DFT results

At the r2SCAN+rVV10 level, the reaction N (adatom) + Ge (top layer) → N (top layer) + Ge (adatom) (incorporation of an adatom) on bare germanium (001) wafer surface, 2×1 reconstructed (slab model with a 2.56 nm² lateral cell) (remark: includes a rearrangement of the surface) shows a d_avg(N–host) for the bonds of top-layer N of 1.92 angstrom. At the r2SCAN+rVV10 level, a neutral N atom on Si's site in SiC (4H polytype, (0001) face, H-covered) (simulation box cross-sectional area: 0.98 nm2) shows a mean length of the N atom's bonds to the host (in the top atomic layer, without that site's H) of 1.59 Å. According to r2SCAN+rVV10, a neutral N atom on C's site in H-covered diamond(001)-2×1 (1.01 nm² cell) (remark: a carrier lies partly on the slab's underside) has a mean N-host bond distance (N in the 6th atomic layer) of 1.47 angstrom, a mean length of the N atom's bonds to the host (in the ninth atomic layer) of 1.47 Å and a mean length of the N atom's bonds to the host (in the top atomic layer, without that site's H) of 1.54 Å.